Computed values

C10H10N4PtS4 (P-1) | r2SCAN+rVV10 | NN C–H separation: 1.09 angstrom | NN C–N separation: 1.16 angstrom | distance between nearest carbon atoms: 1.38 angstrom | NN C–S separation: 1.69 angstrom | NN Pt–S separation: 2.27 angstrom
LiAg5F8 (C2) | r2SCAN | NN Li–F separation: 1.90 angstrom | NN Ag–F separation: 2.12 angstrom